Compound; System; Functional; Remark; Result
carbon-doped SiGe (F-43m) with a dopant concentration of 8.7×10²⁰ atoms/cm³ (3.7% of the silicon replaced); neutral dopants arranged periodically in an ordered alloy, fixed undoped r2SCAN cell, without spin-orbit interaction; LAK on r²SCAN geometries; not checked against measurements; number of itinerant carriers in the host bands per dopant 0.00
hydroxyl-covered α-Al2O3(0001) surface bearing 15.3 bridging OH groups nm⁻²; reaction O-H* + SiMe3Cl → O-SiMe3* + HCl (first ligand exchange), cell cross-section 1.37 nm² parallel to the surface; HSE06-D3(BJ)//r²SCAN+rVV10; "r2SCAN+rVV10 missed its lab check on barriers; a lower path may exist"; "Ea (relative to the adsorbed state) 1.77 eV; ΔE‡ measured from the infinitely separated reactants 1.15 eV; overall reaction barrier, maximum energy rise from any state to a subsequent state, including product desorption 1.77 eV"
aqueous cleavage of the Si-O bond of Si(CH3)2-O in the ring Si(CH3)2O(SiH2O)2 (a cluster model of a low-k organosilicate) by HF; extra explicit waters: 3, etchant: 1 M, mechanism: associative; PBE0-D3(BJ)/SMD//B3LYP-D4; "this method missed its lab check; the change with temperature is unreliable"; log10 k (Eyring, per bond, k in s⁻¹, 80 °C, 1 M etchant) -2.3
a 4-atom W cluster on monolayer h-BN; unreacted with the surface; PBEsol; "the same calculation in r2SCAN+rVV10 missed its lab check; the flat form isn't level"; energy of the heaped or upright form less the flat-lying form -0.09 eV
amorphous InGaZnO4 (cooled at 270 K/ps); O atom (bonded to 2 In and 1 Ga at 1.81 to 2.14 Å), defect-free, quenched sample 6; HSE06 on r²SCAN geometries; "such values missed their lab check; a learned potential made the glass"; electric quadrupole coupling constant C_Q of the O-17 nucleus 4.99 MHz
Mo(CO)6 adsorbed on bare β-Ga2O3(010); coverage 0.73 per nm², intact; r²SCAN+rVV10; the surface is metastable, as it has a lower form; "surface distortion energy 1.89 eV; ΔE_def of the adsorbate 1.88 eV; adsorbate-surface interaction energy E_int at the adsorbed geometry -5.49 eV; nonlocal correlation contribution to the adsorption energy (dispersion) -0.65 eV"
gaseous Ga(NEtMe)2; name: bis(ethylmethylamido)gallium; ωB97M-V//ωB97X-D3(BJ); not checked against measurements; "vertical ionisation energy (VIE) 7.09 eV; adiabatic ionization energy (AIE) 5.80 eV; electron affinity (vertical) 1.03 eV; electron affinity (adiabatic) 1.71 eV; vertical detachment energy (VDE) of the anion 2.05 eV"
amorphous SiO2 on amorphous InGaZnO4; "Si atom (bonded to 4 O at 1.57 to 1.70 Å; 2.1 Å from the defect's centre; 1.2 Å into the amorphous SiO2 from the interface) at an O vacancy with added 2 H (charge +4; 0.8 Å into the amorphous SiO2 from the interface) in a stack"; PBEsol ΔSCF on HSE06 geometries; "atoms' shifts narrowly missed their lab check; one small model of the interface; includes a wider rearrangement of the stack; the passivant doesn't stay bonded at the defect; the frozen core made Si's shifts 12% too large in test molecules"; "Si 2p binding energy shift relative to the average inside the defect-free amorphous SiO2 1.00 eV; initial-state part of ΔEB(Si 2p) w.r.t. the mean EB of interior sites in amorphous SiO2 with the defect absent 1.40 eV; final-state contribution to the Si 2p core-level shift relative to the mean line inside defect-free amorphous SiO2 -0.40 eV"
nitrogen substituting for oxygen in amorphous indium gallium zinc oxide (In:Ga:Zn = 1:2:1); for EF at the conduction band minimum and ½N2 and ½O2 reservoirs, at the oxygen site formerly bound to gallium at 1.85 and 1.86 Å and indium at 2.22 Å; r²SCAN; "a learned potential made the glass; not checked against measurements, and a related check on crystals missed; a single hole may be bound too weakly; one site in one model"; energy required to form the defect in charge state 0 4.53 eV
monoclinic HfO2(001) on amorphous SiO2; model's only Hf atom bonded to five O in the monoclinic HfO2 in a stack; PBEsol on HSE06 geometries; "atoms' shifts narrowly missed their lab check; one small model of the interface; the frozen core made Hf's shifts 21% too large in test molecules"; initial-state Hf 4f binding-energy shift (relative to the mean line inside the monoclinic HfO2) -0.17 eV
nitrogen substituting for oxygen in amorphous indium gallium zinc oxide (In:Ga:Zn = 1:3:2); EF at CBM, vs. ½N2 and ½O2, original O-site coordination: 1 Ga (1.89 Å) + 3 Zn (1.99, 1.99, 2.00 Å); HSE06; "a learned potential made the glass; not checked against measurements, and a related check on crystals missed; a single hole may be bound too weakly; one site in one model"; energy required to form the defect in charge state 0 5.08 eV
O at the coincidence-site interface formed by joining Rh(111) to Ti(0001); solute coverage 1 atom per 1.00 nm², 16:13 coincidence cell, 13.9° rotation, Ti strained 1.6% and 1.6%; r²SCAN; "not checked against measurements; an idealized interface, with no sites tried inside the Ti; a lower structure may exist; the conductor would break within itself first"; free-surface segregation energy from an interstitial site in bulk Rh (negative if bound) (solute on the Ti fracture surface) -7.13 eV
gas-phase NH2⁺ formation via e⁻ + ZrCl(NH2)3 → ZrCl(NH2)2 + NH2⁺ + 2e⁻; -; CCSD(T)//ωB97X-D3(BJ); not checked against measurements; thermodynamic threshold energy at 0 K 15.40 eV
gas-phase reaction GeMe3(Me-amd) → GeMe3 + Me-amd; Me-amd: N,N'-dimethylacetamidinato; CCSD(T)//PBE0-D3(BJ); "not checked against measurements; the program warned about an electronic state"; bond dissociation energy at 298 K (as an enthalpy) 353.8 kJ/mol
HCOO adsorbed on Ru(0001); -; rev-vdW-DF2; -; "smallest bond length between O of the adsorbate and Ru of the surface 2.11 Å; length of the O–C bond in the adsorbed state 1.27 Å; length of the C–H bond in the adsorbed state 1.10 Å"
adsorbate-free Ge(001)-(2×1); "reaction SiHCl3(g) → SiHCl2* + Cl* (dissociative adsorption; the two halves go to the two atoms of one dimer) at whichever two nearby dimer atoms give the lowest path (bare Ge and bare Ge), cell cross-section 2.56 nm² parallel to the surface"; transition-state theory on r²SCAN+rVV10; this method missed its lab check on barriers; "log10 of the rate in s⁻¹ per unoccupied site for gas-phase reactant at 1 Torr crossing the barrier at 300 °C 0.7; log10 of the rate in s⁻¹ per unoccupied site for gas-phase reactant at 1 Torr crossing the barrier at 400 °C 0.7; log10 of the rate in s⁻¹ per unoccupied site for gas-phase reactant at 1 Torr crossing the barrier at 500 °C 0.8; log10[k(300 °C)/s⁻¹], starting from the adsorbed state 8.4; log10[k(400 °C)/s⁻¹], starting from the adsorbed state 8.8; log10[k(500 °C)/s⁻¹], starting from the adsorbed state 9.2"